compound & system & functional & remark & ¹⁷O QCC (C_Q) [MHz] \\
\hline
amorphous InGaZnO4 (cooled at 3 K/ps) & O atom (bonded to 2 In and 2 Zn; 3.53 Å from the defect) at an O vacancy holding one H (charge +1; as H on metal; the missing O was bonded to 3 In; nearest metals In at 1.9 Å, In at 2.2 Å, In at 2.3 Å, Ga at 2.9 Å and Ga at 3.5 Å) & HSE06 on r2SCAN geometries & such values missed their lab check; a learned potential made the glass; the sign means little, as η is near 1 & -1.21 \\